First-principles data

amorphous InGaZnO4, H atom (of a hydroxyl; nearest O at 0.990 and 1.62 Å; its O has Zn at 1.98 Å (which has 4 O), In at 2.32 Å (6 O), In at 2.37 Å (7 O)) at interstitial H (charge -1; as a hydroxyl; nearest metals In at 2.6 Å, Zn at 2.6 Å, Ga at 2.7 Å, In at 2.7 Å and In at 2.7 Å) by r2SCAN (remark: such values missed their lab check, which had only other elements; a learned potential made the glass; metals trap two of the electrons, and in HSE06 such forms are almost never as stable as charge +1) => quadrupole coupling C_Q of ²H 0.209 MHz, field-gradient asymmetry η 0.04